Q: What does PBEsol give for rhombohedral Sn₄S₅Te₃ (No. 160)?
A: The calculated band gap is 0.00 eV.

Task: estimate the HSE06@PBE result for the (010) surface of MgSiSb2 (Pna21) (13.5 Å film).
Answer: calculated band gap 1.27 eV